compound; symmetry; case; method; result
ScRhGe; P-62m; uniaxial strain ∥ [11-20]: +0.8%; HISS; "DOS within ~0.2 eV of E_F 0.218 states/eV per atom; E_strained − E_unstrained 0.795 meV atom⁻¹; uniaxial stress (tension positive) 1.889 GPa"
CoNiZnO4; Imma; -; r2SCAN meta-GGA; cell volume per atom 9.6 Å³ per atom
ScAu4Sn; F-43m; -; r2SCAN-L; cell volume per atom 20.4 Å³ per atom
K2Se5; C2/m; -; MGGAC; reciprocal of the direction-averaged inverse hole effective mass 0.569 m₀